BiO₂ (No. 15) (+2% biaxial strain in the (001) plane) was studied in DFT-LDA (remark: doubtful), where its hole mass (harmonic mean over directions) equals 1.981 m_e. ZrV₃C₂N₂ (No. 187) was studied in DFT (PBEsol), where its theoretical band gap equals 0.00 eV. Within PBEsol+DMFT, Rb₃CoH₆ (No. 225) is found to have a largest lasting moment of a d shell in the paramagnet of 0.034 μB and a largest instantaneous moment of a d shell of 1.169 μB. Within DFT (PBEsol), HfVAl₂N₂ (No. 38) is found to have a density of 7.053 g/cm³, a mean distance to the nearest neighbour of 2.021 Å, a lattice constant a of 2.983 Å, a lattice constant b of 7.058 Å, a lattice constant c of 6.965 Å and a mean distance from the Al site to its 3 nearest neighbours of 2.085 Å. CuAlSeS (No. 81) was studied in PET-MAD-S 1.6 (machine-learned potential), where its formation energy equals -0.87 eV/atom. Si₂H₂Cl₄ (No. 14) was studied in r2SCAN meta-GGA (remark: doubtful), where its mean electron effective mass equals 1.82 m_e. Within DFT (PBEsol), K₂Mn₂STeSe (No. 8) is found to have a largest spin moment on one atom of 4.241 μB. Ta₂Re₄Mo (No. 12) was studied in MACE-MPA-0 (machine-learned potential), where its bulk modulus equals 326 GPa. Within r2SCAN meta-GGA, fergusonite LuNbO₄ (No. 15) (-1% uniaxial strain along [010]) is found to have a volume of 11.8 Å³/atom. Within rVV10, NbSn₂Se₆ (No. 12) (at 1.5 GPa) is found to have a density of states within about 0.2 eV of the Fermi level of 0.254 states/eV per atom. Mg₄TiSnO₈ (No. 2) (-1% biaxial strain in the (001) plane) was studied in DFT (PBEsol), where its volume equals 12.0 Å³/atom. Within r2SCAN meta-GGA, WMoSe6 (P3m1) is found to have a volume of 31.7 Å³/atom.